Computed values

Formula	Symmetry	Case	Functional	Result
Ti3InC2	P63/mmc	dilute Cu solute	r²SCAN	Cu solution enthalpy 0.45 eV; enthalpy of dissolution per Cu atom at saturation 0.49 eV; lattice volume change per dissolved copper atom -5.4 Å3; excess of the dissolution enthalpy at saturation over its element-referenced value 0.04 eV
Rh₅Ru₃	Pmm2	dilute Cu impurity	r²SCAN	Cu solution enthalpy 0.19 eV; enthalpy of dissolution per Cu atom at saturation 0.19 eV; lattice volume change per dissolved copper atom -1.6 Å3; excess of the dissolution enthalpy at saturation over its element-referenced value 0.00 eV
Co8Ir	I4/mmm	dilute Cu solute	r²SCAN	Cu solution enthalpy 0.26 eV; enthalpy of dissolution per Cu atom at saturation 0.26 eV; lattice volume change per dissolved copper atom -4.1 Å3; excess of the dissolution enthalpy at saturation over its element-referenced value 0.00 eV
Ir₂LaTa₂	I4/mmm	dilute Cu impurity	r²SCAN	Cu solution enthalpy 0.34 eV; enthalpy of dissolution per Cu atom at saturation 0.39 eV; lattice volume change per dissolved copper atom -7.7 Å3; excess of the dissolution enthalpy at saturation over its element-referenced value 0.05 eV
N₂Zr₃	R3̄c	dilute Cu impurity	r²SCAN	Cu solution enthalpy 1.81 eV; enthalpy of dissolution per Cu atom at saturation 2.21 eV; lattice volume change per dissolved copper atom 14.5 Å3; excess of the dissolution enthalpy at saturation over its element-referenced value 0.41 eV
Hf₄N₄Ta	I4/m	dilute Cu impurity	r²SCAN	Cu solution enthalpy 2.38 eV; enthalpy of dissolution per Cu atom at saturation 2.45 eV; lattice volume change per dissolved copper atom -0.6 Å3; excess of the dissolution enthalpy at saturation over its element-referenced value 0.07 eV
Co₇Pt	Fm3̄m	dilute Cu impurity	r²SCAN	Cu solution enthalpy 0.20 eV; enthalpy of dissolution per Cu atom at saturation 0.25 eV; lattice volume change per dissolved copper atom -5.3 Å3; excess of the dissolution enthalpy at saturation over its element-referenced value 0.05 eV
C40 TaSi2	P6422	dilute Cu solute	r²SCAN	Cu solution enthalpy 0.56 eV; enthalpy of dissolution per Cu atom at saturation 0.71 eV; lattice volume change per dissolved copper atom 1.1 Å3; Cu–vacancy binding energy -0.32 eV